Calculated properties

Q: What does DFT (PBEsol) give for B1-MoN (space group Fm-3m)?
A: The density of states within about 0.2 eV of the Fermi level is 0.850 states/eV per atom and the mean Fermi velocity is 6.023 10⁵ m/s.

Task: estimate the DFT (r2SCAN) result for tetragonal Cu$_2$NI (space group I-4m2, No. 119).
Answer: density of states within about 0.2 eV of the Fermi level 0.640 states/eV per atom and mean Fermi velocity 3.501 10⁵ m/s